MgSc$_{6}$S$_{8}$ (#2), (212) facet by DFT-r2SCAN => surface energy γ 0.60 J m⁻²
InAl$_{2}$N$_{3}$ (#36) by DFT-r2SCAN => V/N 11.9 Å³ per atom